Simulation summary

methylated amorphous SiO2 (a model of SiOCH), with 2.8 Si-CH3 and 1.4 OH per nm², reaction RuCpEt(CO)2 → Ru(C5H5)Et(CO)* + CO (RuCpEt(CO)2 = dicarbonyl(cyclopentadienyl)(ethyl)ruthenium), 1.45 nm² cell, gas at 10 Pa by transition-state theory on ωB97M-V//r2SCAN+rVV10 (remark: r2SCAN+rVV10 missed its lab check on sticking probabilities; one patch of a glass that a learned potential made; the slab may have a lower form; with estimated vibrations) → log10 of the net rate per site in s⁻¹ at 150 °C, ignoring competing reactions -18.3, log10 of the net rate per site in s⁻¹ at 250 °C, ignoring competing reactions -15.1, log10 of the net rate per site in s⁻¹ at 350 °C, ignoring competing reactions -12.9, log10 of the net rate per site in s⁻¹ at 450 °C, ignoring competing reactions -11.3